Computed values

[GGA-PBEsol] MnCo2In3 (space group Cmmm): formation energy from the elements = 0.05 eV atom⁻¹